First-principles data

sodalite-type silicon dioxide, element: O by r2SCAN, with a core hole -> mean O 1s binding energy with a core hole 530.06 eV, range of the O 1s binding energies over the sites 0.00 eV